| Crystal | System | Theory | Remark | Energy relative to the bulk wurtzite (P63mc) phase and free H2O at 0 K [meV per cation] |
|---|---|---|---|---|
| freestanding (11-20)-oriented film of wurtzite GaN (P63mc, 10 cation layers thick) | adsorbate density 3 H2O/29 Å² on each face | one-shot HSE06 on r2SCAN+rVV10 orbitals and geometries | not checked against measurements | -175.7 |